First-principles data

Compound; Symmetry; System; Functional; Remark; Result
amorphous SiO2 surface model (OH coverage = 4.1 nm⁻²); -; band of the Si-O stretch of OH bonded to Hf and Si (one mode per cell) at the reacting site before the step O-H* + (O)2HfCl2* → (O)3HfCl* + HCl (earlier: HfCl4 binds at O-H and loses Cl as HCl, then the grafted group loses Cl as HCl to another O-H), A_cell = 1.5 nm²; GGA-PBEsol; "not checked against measurements; one small patch, and a learned potential made the glass"; infrared intensity (per cell, field normal to the surface) 36 km/mol
Cu2Al3; P-3m1; free-standing 2 nm thick (0001) film, 20 atomic layers, both faces Al-terminated and cut 0.95 Å above the next Cu layer; r²SCAN; "magnetic here, unlike the bulk, perhaps spuriously; another spin state competes"; "largest atomic magnetic moment 0.06 μB; lowest atomic magnetic moment (negative if opposed to the largest) 0.00 μB; net sum of the atomic magnetic moments (per 20-atom cell) 0.18 μB"
tetragonal perovskite barium metatitanate; -; Ce_Ba; r²SCAN with HSE06 band edges; "the perfect host is probably unstable at 0 K; a further charge may be stable; not checked against measurements"; highest stable charge 2 e
SiMe3Cl adsorbed on fluorinated α-Al2O3(0001), with 5.1 terminal F and 5.1 bridging F per nm²; -; coverage 0.73 per nm², intact; rev-vdW-DF2//r²SCAN+rVV10; not checked against measurements; adsorption energy (negative if bound) -0.71 eV
near-interface H interstitial at Al2O3 on Al0.25Ga0.75N(0001); -; 5.0 Å into the Al0.25Ga0.75N from interface 2, the N face, (000-1), of Al0.25Ga0.75N against Al2O3, bonded to 1 N at charge +1, bonded to 1 Al + 2 Ga at charge -1; HSE; "one site in one model; this method missed its lab check"; effective correlation energy U (charge 0) -1.83 eV
shorted metal-ferroelectric-metal structure of Pca2_1 ZrO2(001) with Mo(110) as top and bottom electrodes; -; 8 cation planes thick, bcc Mo strained to fit the film, abrupt single-domain model, polarization counted from cubic fluorite, with 1/2 O removed for each outermost cation at its top interface, polarized toward the top interface; PBEsol on r²SCAN+rVV10 geometries; not checked against measurements; out-of-plane electric field in the film (negative if it opposes the polarization) -1.7 MV/cm
Si substituting for Hf paired with an O vacancy at the 180° domain wall on (100) in polar orthorhombic (Pca2₁) HfO2; -; tetragonal component reversed, polar layers kept in register, charge 0, sites (0, 0, 0) and (0.25, -0.25, 0.25) in fractional coordinates of the non-polar parent cell, O site coordination 3, 51 Å² of wall for each defect; r²SCAN on r²SCAN+rVV10 geometries; "not checked against measurements; the defect partly reverses its neighbours"; size of its energy difference between the two domains 0.027 eV
AbbA AcB-stacked antiparallel heterobilayer of CdCl2 on GaSe; -; registry given bottom first, anions in caps, strained to a shared lattice constant a; DFT-LDA; not checked against measurements; "energy relative to AbbA BaC stacking 48.87 meV per unit cell; interlayer spacing between the facing atomic planes 3.677 Å; electrostatic potential step (vacuum above minus below) 10.8 mV"
wurtzite-type AlN with zinc substituted on 16.7% and silicon on 16.7% of the cation sites; -; uniform switching path through layered-hexagonal, (0001) film, ε_biax = +3%, one quasirandom Al32Zn8Si8N48 cell; GGA-PBEsol; "the same calculation in r2SCAN+rVV10 missed its lab check; real films switch at far lower fields"; "intrinsic coercive field from the path's steepest slope (forward) 27.8 MV/cm; intrinsic coercive field from the path's steepest slope (backward) 27.9 MV/cm"
gas-phase dissociative ionization e⁻ + Ge(allyl)Me3 → GeMe3 + allyl⁺ + 2 e⁻; -; -; CCSD(T)//ωB97X-D3(BJ); not checked against measurements; thermochemical threshold energy at 0 K 10.97 eV
manganese substituting for copper at the coincidence interface between Al-terminated θ-CuAl2(001) and Ta-terminated WC-type TaN(0001); -; areal solute density 1/1.08 nm⁻², commensurate 3:15 surface cells, θ = 15°, ε(TaN) = 0.1%, -3.7%; r²SCAN; "not checked against measurements; an idealized interface, with no sites tried inside the TaN"; segregation energy from a substitutional site in bulk CuAl2 (negative if bound) (most stable site) -0.43 eV
amorphous InGaZnO_x (In/Ga/Zn molar ratio 5/1/3); -; "O atom (bonded to 1 In and 3 Zn; 3.36 Å from the defect) at an O vacancy (charge 0; the missing O was bonded to 2 In, 1 Ga and 1 Zn; nearest metals In at 1.7 Å, In at 1.9 Å, Zn at 2.6 Å, Ga at 3.2 Å and Ga at 3.3 Å)"; LAK on r²SCAN geometries; "such values missed their lab check; a learned potential made the glass"; quadrupole coupling C_Q of ¹⁷O 2.37 MHz